Calculated properties

Ni₃Pt₄ (space group R3, no. 146) by r2SCAN -> net spin moment 0.60 μ_B/atom
CoTi₂WN₅ (space group P1, no. 1) by r2SCAN -> net spin moment 0.00 μ_B/atom
TlYNbO₂ (space group P-3m1, no. 164) by r2SCAN (remark: the magnetic order is undecided) -> net spin moment 0.10 μ_B/atom
GaCl₂F (space group C2/m, no. 12) by r²SCAN+rVV10 -> net spin moment 0.00 μ_B/atom
MgZrSe₃ (space group R-3, no. 148) by r²SCAN+rVV10 -> net spin moment 0.00 μ_B/atom
NiGa₂Sb₃ (space group P3m1, no. 156) by r²SCAN+rVV10 -> net spin moment 0.00 μ_B/atom
Ba₂AgC (space group C2, no. 5) by r2SCAN -> net spin moment 0.00 μ_B/atom
BaMoS₃ (space group Pm, no. 6) by r2SCAN -> net spin moment 0.00 μ_B/atom
CuMgNi₂O₄ (space group C2/m, no. 12) by r²SCAN+U -> net spin moment 0.00 μ_B/atom
CoRuBO₅ (space group P4/nmm, no. 129) by r²SCAN+U -> net spin moment 0.00 μ_B/atom
B₁₄Se₅ (space group Cmcm, no. 63) by r²SCAN+rVV10 -> net spin moment 0.00 μ_B/atom
Ir₂PdGe (space group P4/mmm, no. 123) by r2SCAN -> net spin moment 0.00 μ_B/atom